Simulation summary

Q: What does r2SCAN+rVV10 shifted to the HSE06 gap give for PbSnAt4 (P2/m, no. 10)?
A: The static refractive index n(0) is 2.86, the clamped-ion dielectric permittivity ε(∞) is 8.16, the 589 nm refractive index is 3.36, the birefringence in the long-wavelength limit is 0.009, the refractive-index anisotropy at 589 nm is 0.055 and the direct absorption onset at α = 1 μm⁻¹ is 2.12 eV.